ordered Mg0.125Zn0.875Se (space group F-43m), titanium interstitial, an ordered alloy, with the pure elements as reservoirs / rev-vdW-DF2 with HSE06 band edges (remark: a lower state may be missing; not checked against measurements) / formation energy ΔE_f with the Fermi level at the center of the bandgap: 1.31 eV / lowest-formation-energy charge state at midgap: 2 e
near-interface N–H complex (N on the Si site) in HfO2/Si(001), 1.8 Å into the Si from interface 1, the upper (001) face of Si against HfO2 / hybrid DFT (HSE06) (remark: one site in one model; includes a wider rearrangement of the stack; its depth differs with its charge; not checked against measurements) / passivation reaction energy referenced to molecular H2 (E_F at Si mid-gap, negative = exothermic): -1.21 eV
aqueous oxidation of the Si-Si bond of SiF3-SiH2PH2 (a cluster model of phosphorus-doped silicon) by H2O2, 3 further explicit waters, etchant at 1 mol/L, multistep oxidation / ωB97M-V/C-PCM//B3LYP-D4 (remark: this method missed its lab check; the change with temperature is unreliable) / decadic logarithm of the Eyring–Polanyi rate per bond in s⁻¹ at 80 °C with etchant at 1 mol dm⁻³: 1.4
O vacancy near the interface between amorphous HfO2 and monolayer WS2, HfO2 on top, 3.2 Å into the amorphous HfO2 from interface 1, total charge 0, reaction: among the atoms of the O vacancy + H2, a step that breaks Hf-H and forms Hf-H / r2SCAN+rVV10 (remark: one path at one site in one model; not checked against measurements) / energy of the final state with respect to the neutral site plus free H2: -1.80 eV